Computed values

At the DFT-LDA level, a neutral Al-on-As antisite in GaAlAsSb (P3m1) (36-atom cell, from the pure elements) (remark: doubtful: it includes the strain energy of another functional's geometry) shows a defect formation enthalpy ΔH_f of 2.21 eV.